Computed values

Task: estimate the rev-vdW-DF2 result for MoZn7 (Fm-3m) (remark: not checked against measurements).
Answer: harmonic formation enthalpy at 298 K -0.010 eV atom⁻¹

Q: What does r²SCAN+rVV10//rev-vdW-DF2 give for Zr5Al4 (P63/mcm)?
A: The harmonic formation enthalpy at 298 K is -0.466 eV atom⁻¹.

Q: What does r²SCAN+rVV10//rev-vdW-DF2 give for monoclinic HfO2 (P21/c) (remark: not checked against measurements)?
A: The harmonic formation enthalpy at 298 K relative to solid Hf and gaseous O2 at 1 bar is -3.855 eV atom⁻¹.

Q: What does r²SCAN+rVV10//rev-vdW-DF2 give for zinc-blende boron monophosphide (F-43m, #216) (remark: not checked against measurements)?
A: The formation enthalpy at 298 K including harmonic vibrational contributions, with α-boron and black phosphorus as reference states is -0.491 eV atom⁻¹.

Task: estimate the rev-vdW-DF2 result for L10 PtZn (remark: not checked against measurements).
Answer: harmonic formation enthalpy at 298 K -0.559 eV atom⁻¹

Q: What does optB88-vdW//rev-vdW-DF2 give for orthorhombic WO2F2 (tungsten dioxydifluoride) (Cmcm, #63) (remark: not checked against measurements; has imaginary modes)?
A: The formation enthalpy at 298 K in the harmonic approximation, referenced to solid W, O2 gas at 1 bar and F2 gas at 1 bar is -2.614 eV atom⁻¹.

Task: estimate the r²SCAN+rVV10//rev-vdW-DF2 result for γ-copper monobromide (F-43m, #216) (remark: not checked against measurements).
Answer: harmonic formation enthalpy at 298 K relative to solid Cu and gaseous Br2 at 1 bar -0.451 eV atom⁻¹

Task: estimate the rev-vdW-DF2 result for orthorhombic Ta5B6 (Cmmm, #65) (remark: not checked against measurements).
Answer: harmonic formation enthalpy at 298 K -0.799 eV atom⁻¹

Task: estimate the rev-vdW-DF2 result for hexagonal Rh5B4 (P6_3/mmc, #194) (remark: not checked against measurements; has imaginary modes).
Answer: harmonic formation enthalpy at 298 K -0.370 eV atom⁻¹

Task: estimate the optB88-vdW//rev-vdW-DF2 result for rhombohedral tetraboron carbide (R-3m, #166) (remark: not checked against measurements).
Answer: harmonic formation enthalpy at 298 K -0.056 eV atom⁻¹

Task: estimate the r²SCAN+rVV10//rev-vdW-DF2 result for tetragonal Zr2Zn (I4/mmm, #139) (remark: not checked against measurements; has imaginary modes).
Answer: harmonic formation enthalpy at 298 K -0.209 eV atom⁻¹

Q: What does RPBE//rev-vdW-DF2 give for tetragonal Nb3P (P4_2/n, #86) (remark: not checked against measurements)?
A: The enthalpy of formation at 298 K from solid Nb and black phosphorus (harmonic approximation) is -0.659 eV atom⁻¹.